Computed values

r2SCAN predicts that SrNd2B15H2 (I4/mmm) has a wavenumber of the lowest optical phonon at the Γ point of 47 cm^-1 and a highest Γ-point phonon frequency without LO–TO splitting of 2597 cm^-1.